DFT results

α-cristobalite SiO₂(101) slab with 4.9 single Si–OH groups per square nanometer of surface, reaction O-GaEt2* + N2H4 → O-GaEt(NHNH2)* + C2H6 (co-reactant's ligand exchange; following O-H* + GaEt3 → O-GaEt2* + C2H6; the grafted Ga is bonded to one O and one OH of the surface), A_cell = 1.63 nm² / transition-state theory on HSE06-D3(BJ)//r2SCAN+rVV10 (remark: r2SCAN+rVV10 missed its lab check on barriers) / base-10 logarithm of the forward reaction rate constant (s⁻¹) from the adsorbed complex at 100 °C -2.8 / base-10 logarithm of the forward reaction rate constant (s⁻¹) from the adsorbed complex at 200 °C 0.5 / base-10 logarithm of the forward reaction rate constant (s⁻¹) from the adsorbed complex at 300 °C 2.6 / base-10 logarithm of the forward reaction rate constant (s⁻¹) from the adsorbed complex at 400 °C 4.1
otherwise clean Ge(001)-(2×1) surface, reaction SbH* → Sb* + H* (decomposition of an adsorbed fragment; the group's H moves to a surface Ge atom that is three or more bonds from its site) bridging neighbouring atoms of two dimers in one row (Ge and Ge), in-plane supercell area 2.56 nm² / transition-state theory on r2SCAN+rVV10 (remark: this method missed its lab check on barriers) / log10(k/s⁻¹) at 300 °C 3.3 / log10(k/s⁻¹) at 400 °C 4.8 / log10(k/s⁻¹) at 500 °C 6.0
β-Si3N4(10-10) with 4.5 NH2 and 4.5 NH per nm², etch step (*N)2SiF2 + HF(g) + HF(g) → (*N)SiF3 + *NH + HF(g) (HF breaking the Si-N back bond, with a second HF as the proton's relay; once the site has reacted with 1 HF), 1.32 nm² cell / transition-state theory on RPBE//r2SCAN+rVV10 (remark: r2SCAN+rVV10 missed its lab check on barriers; a higher saddle may lie on the way; a proton is already shared or passed in the adsorbed state) / log10 k (k in s⁻¹, reaction from the adsorbed state, 25 °C) -21.6 / log10 k (k in s⁻¹, reaction from the adsorbed state, 250 °C) -6.9 / log10 k (k in s⁻¹, reaction from the adsorbed state, 600 °C) 1.0
α-Al₂O₃(0001) hydroxylated to 15.3 bridging OH/nm², reaction O-SiH(NMe2)2* + H2O → O-SiH(NMe2)(OH)* + HNMe2 (co-reactant's ligand exchange; following O-H* + SiH(NMe2)3 → O-SiH(NMe2)2* + HNMe2; the grafted Si is bonded to one O of the surface), A_cell = 1.37 nm² / transition-state theory on r2SCAN+rVV10 (remark: this method missed its lab check on barriers; a higher saddle may lie on the way) / base-10 logarithm of the forward reaction rate constant (s⁻¹) from the adsorbed complex at 300 °C -4.6 / base-10 logarithm of the forward reaction rate constant (s⁻¹) from the adsorbed complex at 400 °C -2.1
Si(110) with H termination away from the reaction site, reaction NH3(g) → NH2* + H* (dissociative adsorption) at two top atoms that face each other across a trough (bare Si and bare Si), in-plane supercell area 1.25 nm² / transition-state theory on HSE06-D3(BJ)//r2SCAN+rVV10 (remark: r2SCAN+rVV10 missed its lab check on barriers) / log10 of the surface reaction rate constant in s⁻¹, starting from the adsorbed state, at 400 °C 11.8 / log10 of the surface reaction rate constant in s⁻¹, starting from the adsorbed state, at 600 °C 12.1 / log10 of the surface reaction rate constant in s⁻¹, starting from the adsorbed state, at 800 °C 12.3 / log10 of the surface reaction rate constant in s⁻¹, starting from the adsorbed state, at 1000 °C 12.4